DFT results

* Fr2B2S5 in Cmcm: r²SCAN+rVV10 enthalpy of formation -0.89 eV per atom
* AlAuZr6 in P4/mmm: r²SCAN unscreened plasma frequency 3.27 eV, r.m.s. Fermi speed 3.30 ×10⁵ m/s, ρ0λ product 16.4 ×10⁻¹⁶ Ω m², lowest plasma frequency ωp 2.91 eV, largest principal plasma frequency 3.44 eV, resistivity–mean free path product along the best axis 14.9 ×10⁻¹⁶ Ω m²